Relaxed structures from a DFT study of cleavage through a sheet of Al on Co sites in the (111) plane of CoSi2 (Fm-3m); fluorite-type structure, 2.05 Al per nm² or 1 per 4 primitive cells of the plane, neutral cell, cut between atomic planes 1.53 Å apart, with Si outermost on both sides

They can include metastable forms, forms that only their symmetry keeps from distorting, and reference structures, such as a clean host or a free molecule. Many lattices were held, and may come from another functional. Learned potentials proposed many of the starting structures, and made any amorphous part.

A slab (4 Co and 8 Si atoms), relaxed in r2SCAN with the first 4 atoms held:
12
Lattice="3.7567 0 0 1.8783 3.2534 0 0 0 23.2" pbc="T T F"
Co 3.757 2.171 10.083
Si 3.757 0.002 10.85
Si 3.757 2.171 12.384
Co 3.757 0.002 13.151
Si 5.627 3.25 6.384
Co 1.869 1.081 7.032
Si 3.749 2.166 7.785
Si 1.878 1.086 9.327
Si 1.88 1.087 13.907
Si 0.009 0.007 15.449
Co 1.888 1.092 16.201
Si 3.765 2.176 16.85

A slab (16 Co and 32 Si atoms), relaxed in r2SCAN with the first 16 atoms held:
48
Lattice="7.5133 0 0 3.7567 6.5068 0 0 0 23.2" pbc="T T F"
Co 3.757 2.17 10.083
Co 7.513 2.17 10.083
Co 5.635 5.423 10.083
Co 9.392 5.423 10.083
Si 0 0.001 10.85
Si 3.757 0.001 10.85
Si 1.878 3.254 10.85
Si 5.635 3.254 10.85
Si 3.757 2.17 12.384
Si 7.513 2.17 12.384
Si 5.635 5.423 12.384
Si 9.392 5.423 12.384
Co 0 0.001 13.15
Co 3.757 0.001 13.15
Co 1.878 3.254 13.15
Co 5.635 3.254 13.15
Si 3.754 0.002 6.384
Si 7.511 0.002 6.384
Si 5.633 3.256 6.384
Si 9.389 3.256 6.384
Co 1.876 1.087 7.033
Co 5.633 1.087 7.033
Co 3.754 4.34 7.033
Co 7.511 4.34 7.033
Si 3.754 2.171 7.785
Si 7.511 2.171 7.785
Si 5.633 5.425 7.785
Si 9.389 5.425 7.785
Si 1.878 1.086 9.327
Si 5.635 1.086 9.327
Si 3.756 4.339 9.327
Si 7.513 4.339 9.327
Si 1.879 1.085 13.906
Si 5.635 1.085 13.906
Si 3.757 4.339 13.906
Si 7.514 4.339 13.906
Si 0.002 0 15.449
Si 3.759 0 15.449
Si 1.88 3.253 15.449
Si 5.637 3.253 15.449
Co 1.881 1.084 16.2
Co 5.637 1.084 16.2
Co 3.759 4.337 16.2
Co 7.516 4.337 16.2
Si 3.759 2.169 16.849
Si 7.515 2.169 16.849
Si 5.637 5.422 16.849
Si 9.394 5.422 16.849

A slab (1 Al, 15 Co and 32 Si atoms), relaxed in r2SCAN with the first 16 atoms held:
48
Lattice="7.5133 0 0 3.7567 6.5068 0 0 0 23.2" pbc="T T F"
Co 3.757 2.168 10.084
Co 7.514 2.168 10.084
Co 5.636 5.422 10.084
Co 9.392 5.422 10.084
Si 1.879 3.253 10.851
Si 5.636 3.253 10.851
Si 3.757 6.506 10.851
Si 7.514 6.506 10.851
Si 3.757 2.168 12.385
Si 7.514 2.168 12.385
Si 5.636 5.422 12.385
Si 9.392 5.422 12.385
Co 1.879 3.253 13.151
Co 5.636 3.253 13.151
Co 3.757 6.506 13.151
Co 7.514 6.506 13.151
Si 5.637 3.254 6.388
Si 9.391 3.254 6.388
Si 3.757 6.506 6.393
Si 7.514 6.504 6.388
Co 1.88 1.084 7.031
Co 5.635 1.084 7.031
Co 3.757 4.336 7.031
Co 7.514 4.337 7.035
Si 3.757 2.168 7.795
Si 7.514 2.17 7.793
Si 5.637 5.421 7.793
Si 9.391 5.421 7.793
Si 1.876 1.082 9.331
Si 5.639 1.082 9.331
Si 3.757 4.341 9.331
Si 7.514 4.337 9.339
Si 1.886 1.088 13.892
Si 5.629 1.088 13.892
Si 3.757 4.329 13.892
Si 7.514 4.337 13.904
Si 3.757 0.033 15.42
Si 1.908 3.236 15.42
Si 5.607 3.236 15.42
Si 3.757 6.506 15.372
Co 1.884 1.087 16.202
Co 5.63 1.087 16.202
Co 3.757 4.331 16.202
Si 3.757 2.168 16.783
Al 7.514 4.337 16.898
Si 7.514 1.927 16.965
Si 5.427 5.542 16.965
Si 9.601 5.542 16.965

A periodic cell of the crystal with a sheet of the guest (AlCo15Si32), relaxed in r2SCAN with its height free:
{"group": "R-3m", "cell": {"a": 7.513, "c": 37.207}, "sites": [["Al", "3a", 0, 0, 0], ["Co", "3b", 0, 0, 0.5], ["Co", "6c", 0, 0, 0.2497], ["Co", "9d", 0, 0.5, 0.5], ["Co", "9e", 0, 0.5, 0], ["Co", "18h", 0.0006, 0.5003, 0.2497], ["Si", "6c", 0, 0, 0.0674], ["Si", "6c", 0, 0, 0.1872], ["Si", "6c", 0, 0, 0.3112], ["Si", "6c", 0, 0, 0.4383], ["Si", "18h", 0.0002, 0.5001, 0.1872], ["Si", "18h", 0.0018, 0.5009, 0.4385], ["Si", "18h", 0.0026, 0.5013, 0.9365], ["Si", "18h", 0.024, 0.512, 0.3103]]}
